DFT results

Task: estimate the WC result for Sr2GeS3 (C2/c).
Answer: volume 25.1 Å³/atom

Q: What does r2SCAN give for Cd2Hg2SeTe3 (P3m1)?
A: The volume is 33.9 Å³/atom.

Q: What does MACE-MPA-0 (machine-learned potential) give for ScZn3AlO6 (R3m, no. 160)?
A: The volume is 11.6 Å³/atom.

Task: estimate the PET-MAD-S 1.6+D3(BJ) (machine-learned potential) result for As4Se2S3 (C2/c, no. 15) (-1.2% [100] uniaxial strain).
Answer: volume 25.4 Å³/atom